Compound  Space group  Case  expt.  Method  Remark  Electron affinity [eV]
LiSrSbS3  P21/c  (001) surface, 12.1 Å film  -  GGA-PBE  -  3.17
m-zirconia(010) slab  -  5.2 Å thick film  ZrO2 (phase not stated): electron affinity 2.07 eV  GGA-PBE  -  1.74
zinc telluride  -  slab cut parallel to the (10-10) plane, approx. thickness 7 Å, S instead of the outermost Te  -  GGA-PBE  -  3.98
ZrSSe  R3m  sheet, 1 layer  -  DFT-LDA  doubtful  5.97
TlSe-type InTlTe$_2$(101) slab  -  10.8 Å thick film  -  GGA-PBEsol  doubtful: the cells may differ in a second way, such as a distortion that only some of them made, so their differences needn't come from the stated change  4.18
Ge$_3$Si(10-10) slab  No. 186  H-terminated 3.5 Å slab  -  PW91  -  3.34
Sn$_2$SSe  No. 26  2D sheet, 3-layer-thick film  -  rev-vdW-DF2  doubtful  3.62
In$_3$N$_2$As(100) slab  No. 44  7.5 Å thick film  -  GGA-PBEsol  -  4.43
silver tetrachloroaluminate  No. 12  2D sheet, 2-layer-thick film  -  PBE+D3(BJ)  -  3.42
galena (lead sulfide)  -  (001)-oriented surface, 11.8 Å thick film  PbS (Fm-3m): electron affinity 4.6 eV (300 K)  GGA-PBEsol  -  3.28
WSSe  No. 164  2D sheet, 3-layer-thick film  -  RPBE  doubtful  3.43
hexagonal lanthanum oxide(0001) slab  No. 164  6.0 Å thick film  La2O3 (P-3m1): electron affinity 1.9 eV  DFT-LDA  -  2.06
hafnium titanate(100) slab  No. 119  5.9 Å thick film  -  HSE03  -  3.76
AlGa$_2$As$_3$(010) slab  No. 36  3.5 Å thick film  -  r2SCAN meta-GGA  -  3.24
InGa$_2$Al$_2$Sb$_5$(100) slab  No. 44  4.5 Å thick film  -  GGA-PBE  -  3.79
CdZnF$_4$(010) slab  No. 65  14.0 Å thick film  -  GGA-PBE  -  5.34